First-principles data

Within r²SCAN+rVV10, perovskite CaTiO3 with 1 Ca vacancy and 1 O vacancy in 8 formula units (lowest arrangement found, stress-free, space group P1, pseudocubic axes a ≤ b ≤ c) (remark: not checked against measurements; functionals give different space groups) is found to have a lattice parameter a of 3.790 Å, a b of 3.818 Å, a cell length c of 3.835 Å, a unit-cell volume per formula unit (V/Z) of 55.49 Å3, a ⟨B–X–B⟩ angle (B = octahedral cation, X = bridging anion) of 154.9 degrees and a largest deviation of α, β or γ from 90° of 1.0 degrees.
Within DFT (r2SCAN), Lu-substituted AlN in the zinc blende structure, with a Lu cation site fraction of 50% (stress-free, one quasi-random Al24Lu24N48 cell) (remark: not checked against measurements) is found to have a lattice parameter a of 4.735 Å.
zinc-doped ZrO2 in the polar Pca2_1 phase, Zn on 3.12% of cation sites with compensating V_O on 1.56% of O sites ((001) film at -2% biaxial strain, one quasi-random Zr31ZnO63 cell) was studied in DFT-PBEsol (remark: not checked against measurements), where its lattice parameter a equals 5.146 Å, its lattice parameter b equals 4.948 Å and its c-axis length equals 5.152 Å.
Within r²SCAN+rVV10, Zn and Sn co-doped wurtzite AlN (12.5% and 12.5% of cation sites, respectively) (stress-free, one quasi-random Al36Zn6Sn6N48 cell) (remark: not checked against measurements) is found to have a lattice parameter a of 3.171 Å and a c-axis length of 5.095 Å.
In-doped wurtzite Ga0.75Sc0.25N with In on 16.7% of cation sites (stress-free, one quasi-random Ga28Sc12In8N48 cell) was studied in DFT (r2SCAN) (remark: not checked against measurements), where its lattice parameter a equals 3.330 Å and its c-axis length equals 5.302 Å.
samarium-doped HfO2 in the polar Pca2_1 phase, Sm on 6.25% of cation sites with compensating V_O on 1.56% of O sites (stress-free, one quasi-random Hf30Sm2O63 cell) was studied in DFT (r2SCAN) (remark: not checked against measurements), where its lattice parameter a equals 5.271 Å, its lattice parameter b equals 5.052 Å and its c-axis length equals 5.095 Å.
CsCl-type CdCa was studied in DFT (r2SCAN), where its lattice parameter a equals 3.818 Å. When it is measured, a = 3.83 Å (bcc).
perovskite BaTiO3 with 4 Zr for Ti in 8 formula units (one quasi-random cell, stress-free, space group Cc, pseudocubic axes a ≤ b ≤ c) was studied in DFT (LDA) (remark: not checked against measurements), where its lattice parameter a equals 4.055 Å, its b equals 4.059 Å, its cell length c equals 4.059 Å, its unit-cell volume per formula unit (V/Z) equals 66.81 Å3, its ⟨B–X–B⟩ angle (B = octahedral cation, X = bridging anion) equals 175.4 degrees and its largest deviation of α, β or γ from 90° equals 0.1 degrees.
perovskite-type LaLuO3 ((001) film at 0% biaxial strain, space group Pnma, pseudocubic axes a ≤ b) was studied in DFT (LDA) (remark: not checked against measurements), where its lattice parameter a equals 4.104 Å, its b equals 4.104 Å, its cell length c equals 4.107 Å, its unit-cell volume per formula unit (V/Z) equals 69.16 Å3, its ⟨B–X–B⟩ angle (B = octahedral cation, X = bridging anion) equals 142.5 degrees and its largest deviation of α, β or γ from 90° equals 1.7 degrees.
Within DFT (r2SCAN), tetragonal HgPd5P (P4/mmm, tetragonal) is found to have a lattice parameter a of 3.946 Å and a unit cell dimension c of 7.038 Å.
Within DFT (LDA), rock-salt GaN co-doped with 16.7 at.% Ca and 8.33 at.% Ta (cation basis) (stress-free, one quasi-random Ga36Ca8Ta4N48 cell) (remark: not checked against measurements) is found to have a lattice parameter a of 4.389 Å.
Dy-substituted GaN in the layered hexagonal phase, kept flat, with Dy at 16.7% cation-site occupancy (stress-free, one quasi-random Ga40Dy8N48 cell) was studied in DFT-PBEsol (remark: not checked against measurements), where its lattice parameter a equals 3.427 Å and its c-axis length equals 4.741 Å.
B2 CdAg was studied in DFT (r2SCAN) (remark: the lattice has imaginary phonons at 295 K in one or more functionals), where its lattice parameter a equals 3.3454 Å. As measured, it has a = 3.325 Å (B2 (CsCl type)).
Within r²SCAN+rVV10, Y-doped rocksalt Al0.75Sc0.25N with 4.17% of the cation sites substituted (stress-free, one quasi-random Al34Sc12Y2N48 cell) (remark: not checked against measurements) is found to have a lattice parameter a of 4.216 Å.
GaN in the flat-layer P6_3/mmc-type hexagonal structure (planarity imposed), with Mg on 8.33% and Ti on 8.33% of cation sites (stress-free, one quasi-random Ga40Mg4Ti4N48 cell) was studied in DFT (LDA) (remark: not checked against measurements), where its lattice parameter a equals 3.315 Å and its c-axis length equals 4.571 Å.
Within DFT (r2SCAN), La-doped wurtzite AlN with La on 25% of cation sites (stress-free, one quasi-random Al36La12N48 cell) (remark: not checked against measurements) is found to have a lattice parameter a of 3.318 Å and a c-axis length of 5.291 Å.
lanthanum-doped HfO2 in the polar Pca2_1 phase, La on 6.25% of cation sites with compensating V_O on 1.56% of O sites ((111) film at +2% biaxial strain, one quasi-random Hf30La2O63 cell) was studied in r²SCAN+rVV10 (remark: not checked against measurements), where its lattice parameter a equals 5.308 Å, its lattice parameter b equals 5.088 Å and its c-axis length equals 5.122 Å.
aluminum-doped ZrO2 in the polar Pca2_1 phase, Al on 6.25% of cation sites with compensating V_O on 1.56% of O sites ((111) film at -1% biaxial strain, one quasi-random Zr30Al2O63 cell) was studied in r²SCAN+rVV10 (remark: not checked against measurements; the polar phase is strongly distorted), where its lattice parameter a equals 5.244 Å, its lattice parameter b equals 5.036 Å and its c-axis length equals 5.049 Å.
Li and Si co-doped wurtzite AlN (4.17% and 8.33% of cation sites, respectively) (stress-free, one quasi-random Al42Si4Li2N48 cell) was studied in r²SCAN+rVV10 (remark: not checked against measurements), where its lattice parameter a equals 3.095 Å and its c-axis length equals 4.954 Å.
Sc-substituted GaN in the layered hexagonal phase, kept flat, with Sc at 25% cation-site occupancy (clamped to the wurtzite phase's (0001) plane at +2% biaxial strain, one quasi-random Ga36Sc12N48 cell) was studied in r²SCAN+rVV10 (remark: not checked against measurements), where its lattice parameter a equals 3.332 Å and its c-axis length equals 4.728 Å.
Sc-substituted AlN in the layered hexagonal phase, kept flat, with Sc at 50% cation-site occupancy (stress-free, one quasi-random Al24Sc24N48 cell) was studied in DFT (r2SCAN), where its lattice parameter a equals 3.503 Å and its c-axis length equals 4.351 Å.
Within DFT (LDA), B-doped wurtzite GaN with B on 12.5% of cation sites (stress-free, one quasi-random Ga42B6N48 cell) (remark: not checked against measurements) is found to have a lattice parameter a of 3.075 Å and a c-axis length of 5.022 Å.
Within r²SCAN+rVV10, Sr and Sn co-doped wurtzite AlN (12.5% and 12.5% of cation sites, respectively) (stress-free, one quasi-random Al36Sr6Sn6N48 cell) (remark: not checked against measurements) is found to have a lattice parameter a of 3.258 Å and a c-axis length of 5.210 Å.
Within r²SCAN+rVV10, Be-doped wurtzite ZnO with Be on 33.3% of cation sites (stress-free, one quasi-random Zn32Be16O48 cell) (remark: not checked against measurements) is found to have a lattice parameter a of 3.050 Å and a c-axis length of 4.905 Å.
Within DFT-PBEsol, Lu-substituted GaN in the layered hexagonal phase, kept flat, with Lu at 8.33% cation-site occupancy (clamped to the wurtzite phase's (0001) plane at -3% biaxial strain, one quasi-random Ga44Lu4N48 cell) (remark: not checked against measurements) is found to have a lattice parameter a of 3.129 Å and a c-axis length of 5.906 Å.
anatase TiO2 with 1 In for Ti and 1 V for Ti in 8 formula units (lowest arrangement found, stress-free, space group Cmm2, the ideal anatase cell's axes a ≤ b) was studied in DFT (LDA) (remark: not checked against measurements), where its lattice parameter a equals 3.674 Å, its b equals 3.766 Å, its cell length c equals 9.996 Å and its unit-cell volume per formula unit (V/Z) equals 34.57 Å3.
cation-deficient wurtzite AlN with 2.08% of cation sites vacant to compensate Hf on 6.25% of cation sites ((0001) film at -1% biaxial strain, one quasi-random Al44Hf3N48 cell) was studied in r²SCAN+rVV10 (remark: not checked against measurements), where its lattice parameter a equals 3.107 Å and its c-axis length equals 5.027 Å.
Within hybrid DFT (HSE06), wurtzite Al0.67Sc0.33N with Si on 4.17% of the cation sites and C on 4.17% of the anion sites (stress-free, one quasi-random Al30Sc16Si2C2N46 cell) (remark: not checked against measurements) is found to have a lattice parameter a of 3.266 Å and a c-axis length of 4.977 Å.
Within DFT (LDA), Ga-doped wurtzite Al0.67Sc0.33N with Ga on 8.33% of cation sites ((0001) film at 0% biaxial strain, one quasi-random Al28Sc16Ga4N48 cell) (remark: not checked against measurements) is found to have a lattice parameter a of 3.248 Å and a c-axis length of 4.949 Å.
the polar Pca2₁ phase of ZrO2 with 9.38 cat.% Al and 9.38 cat.% V (stress-free, one quasi-random Zr26Al3V3O64 cell) was studied in r²SCAN+rVV10 (remark: not checked against measurements; the polar phase is strongly distorted), where its lattice parameter a equals 5.293 Å, its lattice parameter b equals 5.000 Å and its c-axis length equals 5.041 Å.
Within DFT (LDA), perovskite-phase CaTiO3 with Hf occupying 7 of the Ti sites in 8 formula units (one quasi-random cell, stress-free, space group P-1, pseudocubic axes a ≤ b ≤ c) (remark: not checked against measurements) is found to have a lattice parameter a of 3.910 Å, a b of 3.921 Å, a cell length c of 3.923 Å, a unit-cell volume per formula unit (V/Z) of 60.11 Å3, a ⟨B–X–B⟩ angle (B = octahedral cation, X = bridging anion) of 145.7 degrees and a largest deviation of α, β or γ from 90° of 2.0 degrees.
Within DFT-PBEsol, alpha-Ga2O3 (R-3c, rhombohedral) is found to have a lattice parameter a of 5.004 Å and a unit cell dimension c of 13.452 Å. In the lab, it shows a = 4.982, c = 13.439 Å (corundum).